Calculated properties

* diamond(100)-(2×1), with one H on each dimer atom, after replacing 15.8 H per nm² by Br, 1.01 nm² cell: r2SCAN+rVV10 (remark: a rebuilt layer, which a real surface needn't reach; from a provisional projection) ICOHP prior to modification, averaged over the intact C–C back bonds of a lifted surface C that ends up bound to 1 added Br -10.65 eV, average ICOHP per intact back bond to C on the modified surface (raised surface C coordinated by 1 added Br) -15.61 eV
* 4H-SiC(11-20), clean before adsorbing 7.5 O nm⁻², 1.07 nm² cell: r2SCAN+rVV10 (remark: a rebuilt layer, which a real surface needn't reach; from a provisional projection) ICOHP before modification, averaged over the intact back bonds between C and lifted surface Si bound to 3 added O -9.51 eV, ⟨ICOHP⟩ of intact Si–C back bonds after modification (lifted surface Si carrying 3 added O) -6.50 eV